Calculated properties

Crystal	Symmetry	Case	Method	Remark	Result
C diffusion into the Si-terminated NbSi2(10-12) surface	-	C at 1.0 at./nm², from its strongest binding site on the surface to its strongest within 2.15 Å below it	BEEF-vdW on rescaled rev-vdW-DF2 geometries	not checked against measurements	overall barrier (without zero-point energy) 1.18 eV
clean (111) surface of copper	-	tricarbonyl(2,3-dimethylbutadiene)ruthenium adsorbed on a full inhibitor layer of ethanol (bound by EtOH → C2H5O* + ½ H2; 4.7 per nm²), less one molecule per cell,, 1.48 nm² of surface per supercell	transition-state theory on r²SCAN+rVV10	not checked against measurements; with estimated vibrations	Arrhenius activation energy of molecular desorption (250 °C) 0.62 eV; log10 of the prefactor of molecular desorption in s⁻¹ (250 °C) 18.4; log10 of the rate constant of molecular desorption in s⁻¹ (150 °C) 11.1; log10 of the rate constant of molecular desorption in s⁻¹ (250 °C) 12.5
amorphous 10:1:1 indium-gallium-zinc oxide	-	O atom (bonded to 2 In, 1 Ga and 1 Zn; 3.58 Å from the defect) at an O vacancy holding one H (charge +1; as H on metal; the missing O was bonded to 2 In, 1 Ga and 1 Zn; nearest metals In at 2.1 Å, Zn at 2.2 Å, In at 2.2 Å, Ga at 2.4 Å and In at 3.6 Å)	r2SCAN	not checked against measurements; a learned potential made the glass; without the cell's charged background, about 0.2 eV higher per unit of positive charge; with the core hole its sign may differ	initial-state O 1s binding-energy shift (relative to its element's mean in the defect-free film) 0.20 eV; initial-state O 1s binding-energy shift (relative to the same atom without the defect) 0.08 eV
TiN (100), bare	-	HfCl4 adsorbed on a full inhibitor layer of bis(dimethylamino)dimethylsilane (bound by SiMe2(NMe2)2 → SiC4H12N* + C2H6N*; 1.1 per nm²), less one molecule per cell,, 1.78 nm² supercell, gas pressure 10 Pa	transition-state theory on optB88-vdW//r²SCAN+rVV10	not checked against measurements; with estimated vibrations	log10 of the equilibrium fractional coverage by the intact molecule, ignoring reactions (250 °C) 0.0
a parallel bilayer of MoS2 midway between AbA BcB and AbA CaC stacking	-	at -2% biaxial strain, sites lettered from the bottom, anions in capitals	LDA	not checked against measurements	energy relative to AbA BcB stacking 17.70 meV per unit cell; interlayer spacing between the facing atomic planes 3.080 Å
dissociative electron attachment to gas-phase SiHF2Br yielding H⁻ and SiF2Br	-	-	ωB97M-V//ωB97X-D3(BJ)	not checked against measurements	thermochemical threshold energy at 0 K 3.32 eV
initially bare AlN(10-10), after replacing 3.2 N per nm² by 3 Cl each	-	reaction N(surface) + 3/2 Cl2(g) → 3 Cl(surface) + 1/2 N2(g), 0.93 nm² cell	rev-vdW-DF2//r²SCAN+rVV10	not checked against measurements	mean reaction energy (from zero up to this coverage) -5.72 eV
GaCl3 adsorbed on the bare (111) facet of Ir	-	coverage 0.98 per nm², reacted: split into GaCl2 (on Ir) and Cl (on Ir), 1 Ga-Cl bond opened	vdW-DF2	the same calculation in r2SCAN+rVV10 missed its lab check; counts from the monomer, though the vapour can be largely dimers; other products may be lower	reactive adsorption energy from the gas (negative if exothermic) -1.56 eV
the reaction CH3NH* → CH2NH* + H* on Ni(111)	-	-	rev-vdW-DF2	not checked against measurements	reaction energy (each species adsorbed separately) 0.05 eV
appearance of I⁺ from gaseous RuI3 under electron impact (co-products: RuI2 + 2 e⁻)	-	-	r²SCAN-D4//ωB97X-D3(BJ)	not checked against measurements; includes a large, rough spin-orbit shift	thermochemical threshold energy at 0 K 12.34 eV
vanadium aluminium carbide MAX phase	P63/mmc	-	PBEsol	not checked against measurements	ballistic conductance per area (across the (0001) plane) 0.344 ×10¹⁵ S/m²; ballistic conductance per area (across the (10-10) plane) 0.726 ×10¹⁵ S/m²; ballistic conductance per area (across the (11-20) plane) 0.722 ×10¹⁵ S/m²; ballistic conductance per area (across the (10-11) plane) 0.717 ×10¹⁵ S/m²; ballistic conductance per area (mean over all planes) 0.622 ×10¹⁵ S/m²
gas-phase dissociation WCp(NO) → W(NO) + Cp	-	-	ωB97M-V//ωB97X-D3(BJ)	not checked against measurements; a ground state's spin is unsure; spin-contaminated	bond dissociation energy at 0 K 4.35 eV